{"compound": "Ge knock-out event in SiC at −2% lattice strain", "method": "PBEsol Born-Oppenheimer dynamics", "threshold energy for atomic displacement [eV]": 24.1}